Simulation summary

| Crystal | Symmetry | Case | Functional | Result |
|---|---|---|---|---|
| LiAlSe2 | I-42d | (110) surface, 4.1 Å film | hybrid DFT (HSE06) | mean nearest-neighbor separation 2.448 angstrom; vertical distance between the film's topmost and bottommost nuclei 2.389 angstrom; minimum interatomic distance 2.416 angstrom |
| CaAs (calcium arsenide) | P-62m | (10-10)-oriented surface, 4.5 Å film | DFT (r2SCAN) | mean nearest-neighbor separation 2.685 angstrom; vertical distance between the film's topmost and bottommost nuclei 2.367 angstrom; minimum interatomic distance 2.525 angstrom |
| SrPdAgSi2 (strontium palladium silver silicide) | I-4m2 | (100)-oriented surface, 6.5 Å film | DFT (r2SCAN) | mean nearest-neighbor separation 2.586 angstrom; vertical distance between the film's topmost and bottommost nuclei 4.819 angstrom; minimum interatomic distance 2.355 angstrom |
| Nb-W compound Nb2W | - | film with its surfaces parallel to the (001) planes, about 10 Å thick, with Mo for the outermost Nb | DFT (PBEsol) | mean nearest-neighbor separation 2.697 angstrom; vertical distance between the top and bottom atoms 7.680 angstrom; substituent–host NN distance in the slab 2.645 angstrom |